Calculated properties

bromellite (beryllium monoxide), In interstitial migration, path: the lowest for long-range travel, charge +1 by HSE06 (remark: a rival form or path lies close; not checked against measurements) => pressure derivative of the migration barrier, dE_m/dP 4.1 Å^3, rate of change of the diffusion barrier with equibiaxial tensile strain in the (001) plane -2 meV/%, (∂E_m/∂ε)_min over orientations, uniaxial stress along [100], tension positive -15 meV/%, highest change in migration barrier per unit tensile strain over all orientations, uniaxial stress along [100] 20 meV/%
Au (Fm-3m), Mg migration by the vacancy mechanism, path: the lowest for long-range travel, on Au's site, paired with a vacancy of Au by r2SCAN (remark: a rival form or path lies close; the same calculation in PBEsol missed its lab check) => pressure derivative of the migration barrier, dE_m/dP 3.3 Å^3, dE_m/dε for in-plane biaxial strain, (111) plane (ε > 0 in tension, min. over orientations) -22 meV/%, rate of change of the diffusion barrier with equibiaxial tensile strain in the (111) plane, highest value over orientations -12 meV/%, (∂E_m/∂ε)_min over orientations, uniaxial stress along [100], tension positive -48 meV/%, highest change in migration barrier per unit tensile strain over all orientations, uniaxial stress along [100] 23 meV/%
ZB indium monophosphide, Sb interstitial migration, path: the lowest for long-range travel, charge +1 by PBEsol (remark: a rival form or path lies close; the same calculation in r2SCAN missed its lab check) => pressure derivative of the migration barrier, dE_m/dP -3.9 Å^3, dE_m/dε for in-plane biaxial strain, (001) plane (ε > 0 in tension, min. over orientations) -9 meV/%, rate of change of the diffusion barrier with equibiaxial tensile strain in the (001) plane, highest value over orientations 26 meV/%, (∂E_m/∂ε)_min over orientations, uniaxial stress along [110], tension positive -63 meV/%, highest change in migration barrier per unit tensile strain over all orientations, uniaxial stress along [110] 54 meV/%
zinc-blende gallium monoarsenide (F-43m, no. 216), He interstitial migration, path: the lowest for long-range travel, charge 0 by HSE06 (remark: the same calculation in r2SCAN missed its lab check) => pressure derivative of the migration barrier, dE_m/dP 2.8 Å^3, rate of change of the diffusion barrier with equibiaxial tensile strain in the (001) plane -14 meV/%, (∂E_m/∂ε)_min over orientations, uniaxial stress along [110], tension positive -23 meV/%, highest change in migration barrier per unit tensile strain over all orientations, uniaxial stress along [110] 9 meV/%
theta-aluminium oxide, Cl–vacancy pair moving on the O sublattice, path: the lowest for long-range travel along one line, charge +1 by DD-r²SCAN (remark: a rival form or path lies close; not checked against measurements) => pressure derivative of the migration barrier, dE_m/dP 1.4 Å^3, rate of change of the diffusion barrier with equibiaxial tensile strain in the (001) plane 1 meV/%, slope of the hopping barrier versus tensile strain for uniaxial loading along [100] 139 meV/%
cubic Sc2O3 (Ia-3), K migration by the interstitial mechanism, path: the lowest for long-range travel, charge +1 by HSE06 (remark: a rival form or path lies close; not checked against measurements) => pressure derivative of the migration barrier, dE_m/dP 5.6 Å^3, dE_m/dε for in-plane biaxial strain, (001) plane (ε > 0 in tension, min. over orientations) -174 meV/%, rate of change of the diffusion barrier with equibiaxial tensile strain in the (001) plane, highest value over orientations 12 meV/%, (∂E_m/∂ε)_min over orientations, uniaxial stress along [110], tension positive -96 meV/%, highest change in migration barrier per unit tensile strain over all orientations, uniaxial stress along [110] 31 meV/%
W (Im-3m), V migration by the vacancy mechanism, path: the lowest for long-range travel, on W's site, paired with a vacancy of W by RPBE (remark: a rival form or path lies close; the same calculation in PBEsol missed its lab check) => pressure derivative of the migration barrier, dE_m/dP 0.7 Å^3, dE_m/dε for in-plane biaxial strain, (110) plane (ε > 0 in tension, min. over orientations) -73 meV/%, rate of change of the diffusion barrier with equibiaxial tensile strain in the (110) plane, highest value over orientations 44 meV/%, (∂E_m/∂ε)_min over orientations, uniaxial stress along [100], tension positive -7 meV/%, highest change in migration barrier per unit tensile strain over all orientations, uniaxial stress along [100] -3 meV/%
rhombohedral lanthanum aluminum oxide, As interstitial migration, path: the lowest for long-range travel, charge +3 by HSE06 (remark: rough, as the host's stress is far from linear; an unconfirmed saddle; not checked against measurements) => pressure derivative of the migration barrier, dE_m/dP -0.1 Å^3, rate of change of the diffusion barrier with equibiaxial tensile strain in the (001) plane 6 meV/%, (∂E_m/∂ε)_min over orientations, uniaxial stress along [100], tension positive -64 meV/%, highest change in migration barrier per unit tensile strain over all orientations, uniaxial stress along [100] 121 meV/%
face-centered cubic platinum, Ni–vacancy pair moving on the Pt sublattice, path: the lowest for long-range travel by PBEsol (remark: a rival form or path lies close; this method missed its lab check) => pressure derivative of the migration barrier, dE_m/dP 1.9 Å^3, dE_m/dε for in-plane biaxial strain, (111) plane (ε > 0 in tension, min. over orientations) -54 meV/%, rate of change of the diffusion barrier with equibiaxial tensile strain in the (111) plane, highest value over orientations -9 meV/%, (∂E_m/∂ε)_min over orientations, uniaxial stress along [100], tension positive -80 meV/%, highest change in migration barrier per unit tensile strain over all orientations, uniaxial stress along [100] 31 meV/%
alpha-quartz GeO2 (P3121), Cr migration by the interstitial mechanism, path: the lowest for long-range travel along one line, charge +3 by r2SCAN (remark: a rival form or path lies close; not checked against measurements) => pressure derivative of the migration barrier, dE_m/dP 2.9 Å^3
3C-carborundum (F-43m, no. 216), Zr interstitial migration, path: the lowest for long-range travel, charge +2 by HSE06 (remark: a change of spin could lower the barrier; a rival form or path lies close; not checked against measurements) => pressure derivative of the migration barrier, dE_m/dP 2.5 Å^3, dE_m/dε for in-plane biaxial strain, (001) plane (ε > 0 in tension, min. over orientations) -58 meV/%, rate of change of the diffusion barrier with equibiaxial tensile strain in the (001) plane, highest value over orientations -37 meV/%, (∂E_m/∂ε)_min over orientations, uniaxial stress along [110], tension positive -81 meV/%, highest change in migration barrier per unit tensile strain over all orientations, uniaxial stress along [110] 42 meV/%
monoclinic zirconium oxide, S interstitial migration, path: the lowest for long-range travel within one plane, charge +2 by HSE06 (remark: a rival form or path lies close; not checked against measurements) => pressure derivative of the migration barrier, dE_m/dP 11.5 Å^3, rate of change of the diffusion barrier with equibiaxial tensile strain in the (001) plane -54 meV/%, slope of the hopping barrier versus tensile strain for uniaxial loading along [100] 27 meV/%
zinc-blende ZnS, B interstitial migration, path: the lowest for long-range travel, charge +3 by HSE06 (remark: a rival form or path lies close; not checked against measurements) => pressure derivative of the migration barrier, dE_m/dP -8.6 Å^3, dE_m/dε for in-plane biaxial strain, (001) plane (ε > 0 in tension, min. over orientations) 22 meV/%, rate of change of the diffusion barrier with equibiaxial tensile strain in the (001) plane, highest value over orientations 38 meV/%, (∂E_m/∂ε)_min over orientations, uniaxial stress along [110], tension positive -20 meV/%, highest change in migration barrier per unit tensile strain over all orientations, uniaxial stress along [110] 43 meV/%
periclase (magnesium monoxide), C–vacancy pair moving on the O sublattice, path: the lowest for long-range travel, charge -2 by r2SCAN (remark: a rival form or path lies close; not checked against measurements) => pressure derivative of the migration barrier, dE_m/dP 8.3 Å^3, dE_m/dε for in-plane biaxial strain, (001) plane (ε > 0 in tension, min. over orientations) -207 meV/%, rate of change of the diffusion barrier with equibiaxial tensile strain in the (001) plane, highest value over orientations -76 meV/%, (∂E_m/∂ε)_min over orientations, uniaxial stress along [110], tension positive -223 meV/%, highest change in migration barrier per unit tensile strain over all orientations, uniaxial stress along [110] 27 meV/%
germanium-I, O interstitial migration, path: the lowest for long-range travel, charge 0 by DD-r²SCAN (remark: the same calculation in r2SCAN missed its lab check) => pressure derivative of the migration barrier, dE_m/dP -2.3 Å^3, dE_m/dε for in-plane biaxial strain, (001) plane (ε > 0 in tension, min. over orientations) -31 meV/%, rate of change of the diffusion barrier with equibiaxial tensile strain in the (001) plane, highest value over orientations 102 meV/%, (∂E_m/∂ε)_min over orientations, uniaxial stress along [110], tension positive -49 meV/%, highest change in migration barrier per unit tensile strain over all orientations, uniaxial stress along [110] 93 meV/%
cubic yttrium(III) oxide (Ia-3, no. 206), Pd interstitial migration, path: the lowest for long-range travel, charge 0 by PBEsol (remark: a rival form or path lies close; not checked against measurements) => pressure derivative of the migration barrier, dE_m/dP -3.1 Å^3, dE_m/dε for in-plane biaxial strain, (001) plane (ε > 0 in tension, min. over orientations) 15 meV/%, rate of change of the diffusion barrier with equibiaxial tensile strain in the (001) plane, highest value over orientations 38 meV/%, (∂E_m/∂ε)_min over orientations, uniaxial stress along [110], tension positive 4 meV/%, highest change in migration barrier per unit tensile strain over all orientations, uniaxial stress along [110] 27 meV/%
hexagonal lanthanum(III) oxide, Ta interstitial migration, path: the lowest for long-range travel within one plane, charge +2 by HSE06 (remark: a rival form or path lies close; not checked against measurements) => pressure derivative of the migration barrier, dE_m/dP 17.2 Å^3
bcc columbium, Ti–vacancy pair moving on the Nb sublattice, path: the lowest for long-range travel by RPBE (remark: a rival form or path lies close; an unconfirmed saddle; the same calculation in PBEsol missed its lab check) => pressure derivative of the migration barrier, dE_m/dP -0.3 Å^3, dE_m/dε for in-plane biaxial strain, (110) plane (ε > 0 in tension, min. over orientations) -66 meV/%, rate of change of the diffusion barrier with equibiaxial tensile strain in the (110) plane, highest value over orientations 58 meV/%, (∂E_m/∂ε)_min over orientations, uniaxial stress along [100], tension positive -8 meV/%, highest change in migration barrier per unit tensile strain over all orientations, uniaxial stress along [100] 5 meV/%
hafnon (hafnium(IV) silicate), Ge interstitial migration, path: the lowest for long-range travel along one line, charge +4 by r2SCAN (remark: depends on the cell's size; a rival form or path lies close; not checked against measurements) => pressure derivative of the migration barrier, dE_m/dP -0.9 Å^3, rate of change of the diffusion barrier with equibiaxial tensile strain in the (001) plane 8 meV/%, (∂E_m/∂ε)_min over orientations, uniaxial stress along [100], tension positive -25 meV/%, highest change in migration barrier per unit tensile strain over all orientations, uniaxial stress along [100] 33 meV/%
rutile SnO2 (P42/mnm), Br migration by the interstitial mechanism, path: the lowest for long-range travel along one line, charge +1 by PBEsol (remark: a rival form or path lies close; not checked against measurements) => pressure derivative of the migration barrier, dE_m/dP -0.8 Å^3, rate of change of the diffusion barrier with equibiaxial tensile strain in the (001) plane -87 meV/%, (∂E_m/∂ε)_min over orientations, uniaxial stress along [100], tension positive -50 meV/%, highest change in migration barrier per unit tensile strain over all orientations, uniaxial stress along [100] 17 meV/%